First-principles data

Within HISS, an As3≡Ga• dangling bond near the HfO$_{2}$/GaAs(110) interface (1.0 Å into the GaAs from interface 2, the lower (110) face of GaAs against HfO2, total charge +1, reaction: Ga-H + H in a bond of the channel → bare Ga + H2) (remark: one path at one site in one model; the bonds that change differ from those named; not checked against measurements) is found to have an E$_{initial}$ w.r.t. isolated dangling bond (q = 0) + H$_{2}$(g) + hole at the GaAs VB edge of -1.63 eV, an E(TS) − E(neutral DB) − E(H$_{2}$, gas) − E(hole at GaAs VBM) of -0.32 eV and a final-state energy relative to the isolated neutral dangling bond, gas-phase H$_{2}$ and a hole at the GaAs VBM of -1.16 eV.
Within r2SCAN on r2SCAN+rVV10 geometries, a surface O atom (bonded to Ga and In, and to Ga of the adsorbate; 0.4 Å below the adsorbate-free surface's top heavy atom) beside the adsorbed product of the step O-GaEt2* + H2O → O-GaEt(OH)* + C2H6 (earlier: GaEt3 binds at O-H and loses Et as C2H6) on a-InGaZnO$_{4}$ with OH coverage of 6.9 nm⁻² (at a coverage of 0.86/nm²) (remark: one small patch, and a learned potential made the glass; the surface is metastable, as it has a lower form; the product may have lower forms) is found to have an initial-state Bader charge of O (no core hole) of -1.29 e and a Bader charge of O with the core hole (hole charge included) of -0.79 e.
Within optB88-vdW//r2SCAN+rVV10, the reaction O-H* + SiH2Cl2 → O-SiH2Cl* + HCl on amorphous Al$_{2}$O$_{3}$ with 7.2×10¹⁴ OH/cm² (slab cell with a surface area of 1.11 nm²) (remark: r2SCAN+rVV10 missed its lab check on barriers; includes a surface proton's move; one patch of a glass that a learned potential made; other bonds change too; the saddle covers only part of the step; the slab has a lower form) is found to have a reaction barrier from the adsorbed state of 0.20 eV.
Within HSE06-D3(BJ)//r2SCAN+rVV10, the reaction WCl5 → WCl5* (in which the surface's Si-N bond parts) on a-Si$_{3}$N$_{4}$ surface bearing 4.3 NH$_{2}$ groups and 4.3 NH groups per nm² (slab cell with a surface area of 1.16 nm²) (remark: r2SCAN+rVV10 missed its lab check on barriers; includes a surface proton's move; its edge-sharing tetrahedra may be unusually reactive; one patch of a glass that a learned potential made; the slab has a lower form) is found to have a reaction barrier from the adsorbed state of 1.29 eV.
Within PBE0-D3(BJ)/SMD//B3LYP-D4 with no outer waters, the aqueous conversion of [MoO2(C9H6NO)(OH)(H2O)] (distorted octahedral, singlet, ligand bound by 1 phenolic O and 1 ring N) to [MoO3(C9H7NO)] (tetrahedral, singlet, ligand bound by 1 phenolic O, protonated at ring N) (balanced by liquid water; ligand, in any protonation state: 8-hydroxyquinolinate) (remark: not checked against measurements) is found to have a standard Gibbs free energy change at 25 °C of 9.9 kJ mol⁻¹.
Within HISS, the N_O defect in a-In-Ga-Zn-O with a cation ratio of In:Ga:Zn = 2:1:1 (first shell of the O site before the defect is introduced: Ga at 1.87 Å, In at 2.10 and 2.25 Å) (remark: a learned potential made the glass; not checked against measurements, and a related check on crystals missed; a single hole may be bound too weakly; one site in one model) is found to have an effective Hubbard correlation energy U of the defect of 0.13 eV.
Within r2SCAN-D4//ωB97X-D3(BJ), the gas-phase dissociation InMe(OMe)2 → In(OMe)2 + CH3 (remark: not checked against measurements) is found to have a D_0 of 2.25 eV.
Within ωB97M-V//ωB97X-D3(BJ), the gas-phase ion-pair formation e⁻ + GaMe(iBu) → Ga(iBu)⁺ + CH3⁻ + e⁻ (remark: not checked against measurements) is found to have a thermochemical reaction threshold ΔE(0 K) of 8.58 eV.
the bimolecular gas-phase exchange Al(CH$_{3}$)$_{3}$ + Si$_{2}$H$_{6}$ → AlH(CH$_{3}$)$_{2}$ + CH$_{3}$SiH$_{2}$SiH$_{3}$ was studied in transition-state theory with Eckart tunneling on r2SCAN-D4//ωB97X-D3(BJ) (remark: not checked against measurements), where its base-10 logarithm of the limiting high-pressure rate constant k$_{∞}$ in cm³ molecule⁻¹ s⁻¹ at 100 °C equals -25.9, its base-10 logarithm of the limiting high-pressure rate constant k$_{∞}$ in cm³ molecule⁻¹ s⁻¹ at 200 °C equals -23.5, its base-10 logarithm of the limiting high-pressure rate constant k$_{∞}$ in cm³ molecule⁻¹ s⁻¹ at 300 °C equals -21.9 and its base-10 logarithm of the limiting high-pressure rate constant k$_{∞}$ in cm³ molecule⁻¹ s⁻¹ at 400 °C equals -20.8.
YPtIn in P$\bar{6}$2m (r2SCAN-optimized geometry) was studied in r2SCAN + spin-orbit coupling, where its ρλ along the a axis at constant λ equals 26.5 ×10⁻¹⁶ Ω m², its ρλ along the c axis at constant λ equals 11.0 ×10⁻¹⁶ Ω m² and its ρ×λ figure of merit (constant mean free path, from the isotropic average of the conductivity tensor) equals 18.1 ×10⁻¹⁶ Ω m².
a 3-atom Co cluster on monolayer WSe2 (unreacted with the surface) was studied in DFT (PBEsol) (remark: the same calculation in r2SCAN+rVV10 missed its lab check; rests on an intact structure that is metastable against reacting with the surface), where its energy of the heaped or upright form less the flat-lying form equals -0.76 eV.
Within DFT (r2SCAN), the C11b WSi$_{2}$ (312) twin boundary (remark: not checked against measurements) is found to have a grain boundary energy of 2.113 J/m2 and an excess volume per area, ΔV/A of 0.36 Å.